Calculated properties

Task: estimate the rSCAN result for Cd2GeO4 (space group C2/m) (lattice fixed to that of Cd2SnO4).
Answer: calculated direct band gap 0.526 eV

Task: estimate the AM05 result for ScInAu2O6 (space group P2/m).
Answer: calculated direct band gap 0.744 eV

Task: estimate the HSE06 result for Ge5C3 (space group I-42m) (on the lattice of Si5C3).
Answer: calculated direct band gap 0.927 eV

Q: What does HSE06 give for Na2MgZrSe4 (space group P2/m)?
A: The calculated direct band gap is 1.472 eV.

Task: estimate the r2SCANh result for LaCuSnS3 (space group P21/m).
Answer: calculated direct band gap 2.321 eV

Task: estimate the HSE06 result for Mg2ZnO3 (space group Immm) (+0.8% uniaxial strain parallel to [001]).
Answer: calculated direct band gap 5.277 eV

Task: estimate the r2SCAN+D4 result for SO2 (space group Aea2) (at p = 3 GPa).
Answer: calculated direct band gap 3.399 eV

Q: What does HISS+SOC give for ScTaN2O (space group Pmc21)?
A: The calculated direct band gap is 3.600 eV.